Computed values

At the PBEsol ΔSCF on r2SCAN+rVV10 geometries level, a Xe atom (bonded to 2 F) of intact adsorbed XeF2 on pristine monoclinic HfO2(001) (surface coverage 0.95 nm⁻²) (remark: its lab check passed, but had no case like this; the surface is metastable, as it has a lower form; at best metastable, as a reacted form is lower; less sure, as electrons probably drifted into a level that the hole pulls down) shows a BE(Xe 3d5/2) relative to E_vac of the surface prior to adsorption (single-line experimental calibration) of 677.70 eV.